DFT results

triply charged cation [Ru(HO₂)(H₂O)₅]³⁺ in water, octahedral, triplet, ligand bound by 1 O, protonated at O; ligand, in any protonation state: peroxide by ωB97M-V/SMD//B3LYP-D4 with 12 explicit outer waters (remark: a ligand is largely a radical, so the oxidation state is only formal) → total outer-water charge (IAO) 1.05 e
reaction Mo(CH2CHCH2)Cp(CO)* → Mo(CH2CHCH2)(Cp)* + CO* on Mo(111) by rev-vdW-DF2 → breaking Mo-C bond distance at the TS 2.41 Å, modulus of the imaginary harmonic frequency of the transition structure on a rigid slab 109 cm⁻¹, total net Bader charge of the adsorbed species in the TS geometry -1.89 e, zero-point vibrational energy correction to the forward reaction barrier -0.01 eV